First-principles data

silica (P3121, trigonal), alpha-quartz, compressed in the [0001] direction with the remaining stresses relaxed to zero by r²SCAN (remark: past the first instability in r2SCAN) → ε_trans along [2-1-10] at ε_axial = −24% 12.7 %
W (Im-3m), under a constant hydrostatic pressure of 8 GPa, in tension along [111], other stresses relaxed, stress and strain counted from the hydrostatic state by r²SCAN → lateral strain in the [1-10] direction at 15% elongation -4.0 %, lateral strain in the [1-10] direction at 17.5% elongation -4.5 %, lateral strain in the [1-10] direction at 20% elongation -5.0 %, lateral strain in the [1-10] direction at 22.5% elongation -5.5 %, lateral strain in the [1-10] direction at 25% elongation -6.0 %, lateral strain in the [1-10] direction at 27.5% elongation -6.6 %
carbon (Fd-3m, cubic), under uniaxial tension along [100], all other stress components relaxed by r²SCAN → transverse strain ε⊥ orthogonal to [010] and the load under an applied tensile strain of 30% 1.5 %, transverse strain ε⊥ orthogonal to [010] and the load under an applied tensile strain of 32.5% 1.9 %, transverse strain ε⊥ orthogonal to [010] and the load under an applied tensile strain of 35% 2.4 %, transverse strain ε⊥ orthogonal to [010] and the load under an applied tensile strain of 37.5% 2.9 %, transverse strain ε⊥ orthogonal to [010] and the load under an applied tensile strain of 40% 3.5 %, transverse strain ε⊥ orthogonal to [010] and the load under an applied tensile strain of 42.5% 3.9 %
gallium arsenide (F-43m, cubic), ordered alloy with Al substituting for 1 of 8 Ga atoms, F-43m Ga7AlAs8 cell, zero net charge, [111] tensile loading, transverse and shear stresses relaxed by r²SCAN → lateral strain in the [1-10] direction at 1% elongation -0.2 %, lateral strain in the [1-10] direction at 2.5% elongation -0.4 %, lateral strain in the [1-10] direction at 5% elongation -0.8 %, lateral strain in the [1-10] direction at 7.5% elongation -1.0 %, lateral strain in the [1-10] direction at 10% elongation -1.2 %, lateral strain in the [1-10] direction at 12.5% elongation -1.4 %